How well do first-principles methods describe GdH3 (P63/mmc)?

### Lattice constant c
| source | value | notes |
|---|---|---|
| lab | 6.71 Å | LaF3 type (tysonite) |
| lab | 6.69 Å | Na3As type |
| DFT (PBEsol) | 6.579 Å | calculated |

### Lattice constant a
| source | value | notes |
|---|---|---|
| lab | 3.75 Å | Na3As type |
| lab | 3.73 Å | LaF3 type (tysonite) |
| DFT (PBEsol) | 3.68 Å | calculated |